Calculated properties

formula & case & theory & remark & result \\
\hline
CH$_3$CH_ads → CH$_3$_ads + CH_ads on Mo$_2$N(001) (β phase, Mo/N surface termination) & - & optB88-vdW//rev-vdW-DF2 & not checked against measurements & reaction energy for separately adsorbed reactants and products -0.59 eV \\
amorphous Al$_2$O$_3$ with 7.2 OH/nm² & CF3COOH adsorbed, surface cell area 1.11 nm² & transition-state theory on ωB97M-V//r2SCAN+rVV10 & not checked against measurements; one patch of a glass that a learned potential made; the slab has a lower form & k$_B$ T² d ln k$_{des}$/dT for molecular desorption at 250 °C 1.25 eV; log10 of the rate constant for non-dissociative desorption in s⁻¹ at 150 °C 3.3; log10 of the rate constant for non-dissociative desorption in s⁻¹ at 250 °C 6.2; log10 of the rate constant for non-dissociative desorption in s⁻¹ at 350 °C 8.1; log10 of the rate constant for non-dissociative desorption in s⁻¹ at 450 °C 9.5 \\